Simulation summary

wurtzite AlN with B on 12.5% of the cation sites and Gd on 12.5% of the cation sites, stress-free, one quasi-random Al36B6Gd6N48 cell by HSE06 → low-frequency dielectric constant for E ⊥ c, clamped cell 9.89, c-axis static dielectric constant, strain-clamped 11.09
wurtzite Al0.83Sc0.17N with compensating vacancies on 4.17% of the cation sites and compensating vacancies on 4.17% of the N sites, stress-free, one quasi-random Al38Sc8N46 cell by HSE06 → low-frequency dielectric constant for E ⊥ c, clamped cell 8.54, c-axis static dielectric constant, strain-clamped 12.39
O-doped wurtzite Al$_{0.83}$Sc$_{0.17}$N with O on 6.25% of anion sites and charge-compensating vacancies on 2.08% of cation sites, stress-free, one quasi-random Al39Sc8N45O3 cell by PBEsol → low-frequency dielectric constant for E ⊥ c, clamped cell 8.92, c-axis static dielectric constant, strain-clamped 12.87
wurtzite Al$_{0.75}$Sc$_{0.25}$N doped with 16.7% Y on the cation sites, (0001) film at -3% biaxial strain, one quasi-random Al28Sc12Y8N48 cell by r2SCAN (remark: not checked against measurements) → low-frequency dielectric constant for E ⊥ c, clamped cell 10.19, c-axis static dielectric constant, strain-clamped 12.69
wurtzite ZnO with Mg on 25% of the cation sites, stress-free, one quasi-random Zn36Mg12O48 cell by PBEsol (remark: not checked against measurements) → low-frequency dielectric constant for E ⊥ c, clamped cell 8.38, c-axis static dielectric constant, strain-clamped 9.39
wurtzite AlN co-doped with Be (8.33% of cation sites) and Sn (8.33% of cation sites), stress-free, one quasi-random Al40Be4Sn4N48 cell by PBEsol → low-frequency dielectric constant for E ⊥ c, clamped cell 9.11, c-axis static dielectric constant, strain-clamped 11.02
wurtzite GaN co-doped with Zn (8.33% of cation sites) and Si (8.33% of cation sites), (0001) film at +2% biaxial strain, one quasi-random Ga40Zn4Si4N48 cell by LDA (remark: not checked against measurements) → low-frequency dielectric constant for E ⊥ c, clamped cell 10.71, c-axis static dielectric constant, strain-clamped 11.37
wurtzite AlN co-doped with Mg (8.33% of cation sites) and Ti (8.33% of cation sites), (0001) film at +1% biaxial strain, one quasi-random Al40Mg4Ti4N48 cell by r2SCAN+rVV10 (remark: not checked against measurements) → low-frequency dielectric constant for E ⊥ c, clamped cell 8.72, c-axis static dielectric constant, strain-clamped 11.29
wurtzite Al$_{0.83}$Sc$_{0.17}$N doped with 12.5% Y on the cation sites, stress-free, one quasi-random Al34Sc8Y6N48 cell by LDA → low-frequency dielectric constant for E ⊥ c, clamped cell 9.95, c-axis static dielectric constant, strain-clamped 13.44
wurtzite-structure Zn$_{0.67}$Mg$_{0.33}$O with 4.17% cation-site occupancy by zirconium and 4.17% charge-compensating metal-site vacancies, stress-free, one quasi-random Zn28Mg16Zr2O48 cell by LDA (remark: not checked against measurements) → low-frequency dielectric constant for E ⊥ c, clamped cell 7.57, c-axis static dielectric constant, strain-clamped 11.35
wurtzite-structure Al$_{0.75}$Sc$_{0.25}$N with 6.25% cation-site occupancy by silicon and 2.08% charge-compensating metal-site vacancies, (0001) film at +3% biaxial strain, one quasi-random Al32Sc12Si3N48 cell by r2SCAN+rVV10 (remark: not checked against measurements) → low-frequency dielectric constant for E ⊥ c, clamped cell 9.80, c-axis static dielectric constant, strain-clamped 14.63
wurtzite Al$_{0.83}$Sc$_{0.17}$N doped with 12.5% Lu on the cation sites, stress-free, one quasi-random Al34Sc8Lu6N48 cell by LDA → low-frequency dielectric constant for E ⊥ c, clamped cell 9.54, c-axis static dielectric constant, strain-clamped 12.96